{"compound": "Zr3SbN(010) surface", "space_group": "Cmcm", "method": "r²SCAN", "WF [eV]": 4.56}
{"compound": "HfZrTc2", "space_group": "Fm-3m", "system": "(211) surface", "method": "r²SCAN", "WF [eV]": 3.79}
{"compound": "Heusler Ni2HfGa(311) surface", "system": "spin-unpolarized", "method": "r2SCAN+rVV10", "WF [eV]": 4.37}
{"compound": "Ti2NbMo2(01-18) surface", "space_group": "R-3m", "method": "r²SCAN", "WF [eV]": 4.15}
{"compound": "ScHf5N5", "space_group": "C2/m", "system": "(101) surface", "method": "r²SCAN", "WF [eV]": 2.59}
{"compound": "SrPt3Cu2(21-32) surface", "space_group": "P6/mmm", "method": "r²SCAN", "WF [eV]": 4.14}
{"compound": "Sc3TeS(20-3) surface", "space_group": "P2_1/m", "method": "r²SCAN", "WF [eV]": 3.13}
{"compound": "TaV3C2(001) surface", "space_group": "Imma", "method": "r²SCAN", "WF [eV]": 3.63}
{"compound": "La2InTe(111) surface", "space_group": "Cmcm", "method": "r2SCAN+rVV10", "WF [eV]": 3.19}
{"compound": "anti-ThCr2Si2-type Gd2BiO2(101) surface", "method": "r²SCAN", "WF [eV]": 3.43}
{"compound": "Ca2Pd6P3(10-10) surface", "space_group": "P-62m", "method": "r²SCAN", "WF [eV]": 3.71}
{"compound": "AgAu8(301) surface", "space_group": "I4/mmm", "method": "r²SCAN", "WF [eV]": 5.14}
{"compound": "MgPt2Al(001) surface", "space_group": "P4/mmm", "method": "r²SCAN", "WF [eV]": 2.79}
{"compound": "TiTc2Sb(210) surface", "space_group": "Fm-3m", "method": "r2SCAN+rVV10", "WF [eV]": 4.29}
{"compound": "Pd13B2(131) surface", "space_group": "P-1", "method": "RPBE", "WF [eV]": 4.85}
{"compound": "Zr4Ru2In5", "space_group": "P2/m", "system": "(001) surface", "method": "r²SCAN", "WF [eV]": 4.04}